Calculated properties

a Tl₂ZrSe₃(010) slab in P2₁/m (8.0-Å-thick slab) was studied in r²SCAN, where its surface energy equals 0.31 J/m2.

Sb substituting for Pt in PtTeCl2 in P21/m (1 in 8) was studied in r2SCAN+rVV10, where its calculated widest gap near the Fermi level equals 0.514 eV and its calculated gap between filled and empty levels equals 0.393 eV.

Within PBEsol, a Nb₅Mo(110) slab in P4/mmm (9.2-Å-thick slab) is found to have a calculated band gap of 0.00 eV.

a Th₂Ge(101) slab in I4/mcm (4.6-Å-thick slab) was studied in PBEsol, where its work function equals 3.40 eV.

Within LDA, a free-standing 2D crystal of NiTeS in P3m1 (2-layer) (remark: doubtful) is found to have a work function of 4.65 eV.

Within PBEsol, a MgTbNi(001) slab in Cmcm (3.9-Å-thick slab) is found to have a surface energy of 1.20 J/m2.

Neutral antisite Co on the Ni sublattice (CoNi) (site 2 of 3) in CoPt₃Ni₂ in C2/m (supercell size: 36 atoms, reference: pure elements) was studied in SevenNet-0 (machine-learned potential), where its defect formation energy equals -0.15 eV.

A neutral Lu vacancy (VLu) (site 2 of 2) in CaLu₂Po₄ in P2/m (supercell size: 28 atoms, reference: pure elements) was studied in HSE06 (remark: doubtful: it includes the strain energy of another functional's geometry), where its defect formation energy equals 5.24 eV.

In3Ga3STe5 in Cm was studied in r2SCAN+D4, where its calculated band gap equals 0.98 eV.

Fr2RbNbTe4 in I-42m was studied in BEEF-vdW, where its hole mass (harmonic mean over directions) equals 1.141 m_e.

Within rVV10, Mg₂MnIBr₅ in Cm (remark: doubtful) is found to have a mean electron mass of 2.67 m_e.

A (001) film of CaMgS2 (about 8 Å thick (on the ordered crystal's own axes), with Mn for the outermost Mg) was studied in r²SCAN, where its calculated band gap equals 1.96 eV.

Within r2SCAN+SOC, the (0001) surface of IrRhPd in P-3m1 (13.3 Å film) is found to have a calculated band gap of 0.00 eV.

Within MS1, neutral antisite Ge on the Pd sublattice (GePd) (site 3 of 3) in RuPd₅GeSi₂ in Amm2 (supercell size: 36 atoms, reference: pure elements) (remark: doubtful: it includes the strain energy of another functional's geometry) is found to have a defect formation energy of 0.42 eV.

Within r²SCAN, In incorporated on the Pd sublattice (InPd) in MoPd₂ in I4/mmm (1 in every 18 substituted) is found to have a substitution energy of -0.12 eV.

A free-standing 2D crystal of CaGe₂As₂ in R3̄m (3-layer) was studied in LDA (remark: doubtful), where its work function equals 4.06 eV.